We ran r2SCAN+U, with HSE06's ε∞ on Na2MgCrO4 [No. 7] and found that its maximum longitudinal piezoelectric voltage coefficient is 253.5 mV m/N, its maximum thickness-extensional electromechanical coupling k_t² is 16.3 %, its maximum thickness-shear electromechanical coupling coefficient k² is 28.1 % and its highest thin-film figure of merit for energy harvesting (e31,f²/ε) is 21.2 GPa. When LiCr(TeO3)2 [No. 143] is calculated with r2SCAN+U, with HSE06's ε∞, the maximum longitudinal piezoelectric voltage coefficient is 203.0 mV m/N, the maximum thickness-extensional electromechanical coupling k_t² is 26.4 %, the maximum thickness-shear electromechanical coupling coefficient k² is 35.7 % and the highest thin-film figure of merit for energy harvesting (e31,f²/ε) is 11.9 GPa. When beta-CrO(OH) [No. 31] is calculated with r2SCAN+U, with HSE06's ε∞, the maximum longitudinal piezoelectric voltage coefficient is 23.2 mV m/N, the maximum thickness-extensional electromechanical coupling k_t² is 2.1 %, the maximum thickness-shear electromechanical coupling coefficient k² is 1.4 % and the highest thin-film figure of merit for energy harvesting (e31,f²/ε) is 3.8 GPa.